A (0001)-oriented surface of rhombohedral elemental antimony (11.0-Å-thick slab) was studied in CHGNet 0.3.0 (machine-learned potential), where its specific surface energy equals 0.17 J m-2.

Within HSE06@PBE, a (0001)-oriented surface of tin(IV) oxide (No. 152) (8.3-Å-thick slab) is found to have a calculated E_gap of 3.36 eV. As measured, bulk SnO2 (P42/mnm) has a band gap of 3.6 eV (bulk).